* adsorbate-free Si(001)-(2×1) strained biaxially by +1.5% in the surface plane, reaction SiH3CH3(g) → SiH2CH3* + H* (dissociative adsorption) at the two atoms of one dimer (bare Si and bare Si), 2.44 nm² cell: RPBE//r²SCAN+rVV10 (remark: r2SCAN+rVV10 missed its lab check on barriers) E_a (relative to the adsorbed state) 0.16 eV, max(E_j − E_i) over all states i and later states j of the reaction path 0.20 eV
* self-trapped holes (a peroxide at charge +2) in amorphous Ga-Zn oxide (Ga:Zn = 1:2), charge +2, as a peroxide ion, with O bonded to Ga at 1.99 Å, Zn at 2.01 Å, and O bonded to Zn at 2.05 Å, Zn at 2.18 Å, Zn at 2.19 Å: r2SCAN (remark: a learned potential made the glass; the holes would rather be in the valence band) d(O–O) 1.487 Å, ω_max of the defect (harmonic, host fixed) 835 1/cm, average net Bader charge on that O -0.71 e
* TiN(001)/HfO2(010)/TiN(001) heterostructure with HfO2 in the monoclinic phase, N atom (bonded to 5 Ti at 2.04 to 2.08 Å; 2.2 Å from the defect's centre; 4.2 Å into the electrode from the electrode's other outer plane) at a Ti vacancy (4.2 Å into the electrode from the electrode's outer plane) in a stack: LAK ΔSCF on r²SCAN geometries (remark: atoms' shifts narrowly missed their lab check; one small model of the interface; the stack has a lower, rebuilt form) defect-induced shift in the N 1s binding energy of the same atom -0.59 eV
* hydroxylated alpha-Al2O3(1-102), 4.1 terminal OH nm⁻² and 4.1 bridging OH nm⁻², ordered monolayer of the aminosilane C8H21NSi (O-H* + R-SiMe2(NMe2) → O-SiMe2R* + HNMe2, R = butyl), 2.74 molecules per nm², 2 per cell: BEEF-vdW on rev-vdW-DF2 geometries (remark: not checked against measurements) per-molecule reaction energy ΔE_r (from the uncoated surface and gaseous reactant, ΔE_r < 0 favorable) -1.01 eV
* Be-doped layered hexagonal ZnO (8.33% of cation sites, layers held flat), clamped to the wurtzite phase's (0001) plane at -3% biaxial strain, one quasi-random Zn44Be4O48 cell: r²SCAN+rVV10 average Bader charge of Zn 1.28 e, average Bader charge of Be 1.75 e, average Bader charge of O -1.32 e
* scandium nitride (100) (space group Fm-3m), 15.7 Å slab, relaxed in the 1×1 cell, cut between atomic planes 2.25 Å apart, with Sc and N outermost on both sides, for the Sc atom 2.19 Å below the outermost atom: r2SCAN atomic displacement along the outward surface normal from the bulk-truncated position 0.00 Å, in-plane shift Δr_∥ from the bulk lattice site 0.00 Å, net Bader charge 1.86 e, shortest Sc-N interatomic distance 2.19 Å
* zircon (ZrSiO4), Ge atom occupying a Zr lattice site (Ge_Zr), with the pure elements as reservoirs: rev-vdW-DF2 with HSE06 band edges (remark: not checked against measurements) midgap formation energy 8.29 eV, energetically most favorable charge state, Fermi level halfway between VBM and CBM 0.00 e
* amorphous In-Ga-Zn oxide (In:Ga:Zn = 4:1:1), O atom (bonded to 3 In; 2.58 Å from the defect) at interstitial H (charge -1; as H on metal; nearest metals In at 1.9 Å, In at 2.0 Å, In at 2.7 Å, In at 2.9 Å and In at 3.5 Å): r2SCAN (remark: such values missed their lab check; a learned potential made the glass; usually not the lowest form at this charge) electric quadrupole coupling constant C_Q of the O-17 nucleus 5.44 MHz, asymmetry parameter η of the electric field gradient tensor 0.19